Simulation summary

compound  functional  remark  refractive index  birefringence  lab value
chalcopyrite CuGaS2  DFT (PBEsol)  of the electrons alone, at long wavelengths  2.98  0.00179  refractive index = 2.67 (chalcopyrite), size of the birefringence = 0.0057 (ne < no)